{"compound": "hexagonal Y₃Cu₂AgAl₃", "space_group": "P6̄", "method": "vdW-DF3-opt1", "remark": "doubtful: it includes the strain energy of another functional's geometry", "enthalpy of mixing ΔH_mix from the P6̄2m end members YAgAl and YCuAl [meV per atom]": -3.800}